{"compound": "Ti5Cu4B8", "space_group": "Immm", "method": "r2SCAN", "formation energy [eV/atom]": -0.79}
{"compound": "Cu3Ag3Sn4Si6P12", "space_group": "R3m", "method": "HSE06", "formation energy [eV/atom]": -0.16}
{"compound": "LiAl4O5(OH)3", "space_group": "Pm", "method": "r2SCAN", "formation energy [eV/atom]": -2.58}
{"compound": "HgAsP", "space_group": "Pna21", "method": "r2SCAN", "formation energy [eV/atom]": 0.03}